[DFT-r2SCAN] Ti5Te (101) (C2/m): surface energy = 1.4 J/m2
[DFT-HSE06] Sc2Ge2O7 (P21/m): calculated band gap = 5.4 eV
[DFT-r2SCAN] MoTaTi (31-1) (C2/m): work function = 3.7 eV
[r2SCAN+rVV10] GdBaO3 (R-3c): volume = 17 Å³/atom
[DFT-HSE06] laffittite (HgAgAsS3): net magnetic moment = 0.0 μB/atom
[DFT-r2SCAN] SnTi3C (P4/mbm), nonmagnetic calculation: volume = 15 Å³/atom
[DFT-r2SCAN] HfTiAs (I4/mmm), (001) surface: work function = 2.9 eV
[DFT-r2SCAN] Al2SiSe (I-42d): electrons' distance to the next band at their edge = 0.08 eV, holes' least distance to the next band, among the states near their edge = 0.00 eV, hole mass in the lightest direction = 0.52 mₑ, hole mass in the heaviest direction = 0.80 mₑ, distance from the holes' edge to the other spin's = 0.00 eV, holes' distance to the next band at their edge = 0.45 eV